DFT results

formula	symmetry	case	theory	remark	hole conductivity effective mass (directional harmonic mean) [m₀]
InSe	-	sheet, in-plane εxx = εyy = +1.2%	rSCAN	doubtful	3.055
GaAl3O6	Pm	-	PBEsol	doubtful	2.333